First-principles data

With r2SCAN, we obtain for Se4 Sn1 Sr2 (Ama2) a ρ of 4.68 g/cm^3, a signed distance to the hull of all other phases (positive above) of 4 meV/atom and an atomisation energy per atom of 3.96 eV per atom.